When Na3SbTe3 (1 0 0) (P2_13) is calculated with r²SCAN+rVV10, the surface energy is 0.32 J/m².
When PtCrSbO6 (P4_2nm) is calculated with HSE06, the formation energy is -1.39 eV per atom.